DFT results

Crystal; Space group; System; Functional; Remark; Electron affinity [eV]; experimental value
CaAl2Te4; -; (100) film, about 12 Å thick (on the ordered crystal's own axes); HSE12; -; 3.59; -
GeS₄Se₄Sn₃; -; ultrathin sheet; HISS; -; 5.26; -
CaO₄Sb₂; C2/m, #12; ultrathin sheet, 2-layer slab; rVV10; -; 2.50; -
(100)-oriented AgAlCd₂Se₄ surface; I4̄2m, #121; t_film = 6.0 Å; HSE06; -; 4.26; -
(112̄0)-oriented Bi₂Sr₃ surface; P3̄m1, #164; t_film = 11.2 Å; r2SCAN+SOC; -; 2.86; -
(001)-oriented I₃Tl surface; Pnma, #62; t_film = 19.1 Å; optPBE-vdW; -; 4.47; -
(101)-oriented O₅S₂Ti₂Y₂ surface; I4/mmm, #139; t_film = 11.1 Å; r²SCAN; -; 3.72; -
(112̄0)-oriented ordered K₁.₅Na₁.₅Bi surface; P3m1, #156; t_film = 11.3 Å; PBEsol; -; 2.78; -
(110)-oriented BeO surface; F4̄3m, #216; t_film = 13.4 Å; HSE06; -; 0.98; BeO (P63mc): electron affinity = 1.5 eV
(112̄0)-oriented Hg₂STe₂Zn surface; P3m1, #156; t_film = 4.4 Å; HSEsol; -; 3.56; -
(112̄0)-oriented Be₂MgP₂ surface; P3̄m1, #164; t_film = 10.9 Å; HSEsol; -; 3.57; -
galena (PbS); -; (110) face, t_film = 12.5 Å; r²SCAN; -; 3.25; PbS (Fm-3m): electron affinity = 4.6 eV (300 K)
(100)-oriented AuRbS₂Se surface; C2/c, #15; t_film = 9.1 Å; rev-vdW-DF2; doubtful: the cells may differ in a second way, such as a distortion that only some of them made, so their differences needn't come from the stated change; 3.38; -
Li3LaAs2; P-3m1; (10-10) surface, 18.7 Å film; HSE12s; -; 3.58; -
(110)-oriented Ag₂As₂Si surface; I4̄2d, #122; t_film = 12.0 Å; HSE06; -; 3.81; -
(100)-oriented As₄Mg₂SiSn surface; I4̄, #82; t_film = 9.0 Å; PBEsol; -; 3.89; -
CdC4N2H4Cl2; C2/m; (100) surface, 11.5 Å film; LDA; -; 4.21; -
Cs2BaCd2O4; C2/m; (010) surface, 4.0 Å film; LDA; -; 1.15; -
(100)-oriented Al₂AsIn₃P₄ surface; C2, #5; t_film = 18.2 Å; PBEsol; -; 3.96; -
Cd2ZnSeTe2; Cm; (010) surface, 8.8 Å film; HSE03; -; 3.68; -
(010)-oriented AuLaSSrTe₂ surface; Cmcm, #63; t_film = 21.6 Å; HSE06; -; 2.70; -
Cd3Zn2S3Se2; Imm2; (100) surface, 4.0 Å film; r²SCAN; -; 3.50; -
MgZnSi2O6; C2/c; (001) surface, 5.0 Å film; r²SCAN; -; 2.63; -
SnPtO4; Cmmm; (010) surface, 6.6 Å film; HSE06; -; 6.31; -